Calculated properties

Hf₄C₃N [Pm3̄m] | PET-MAD-S 1.6 (machine-learned potential) | longitudinal speed of sound in a polycrystal 5.952 km/s | transverse speed of sound in a polycrystal 3.700 km/s | elastic Debye temperature 526.6 K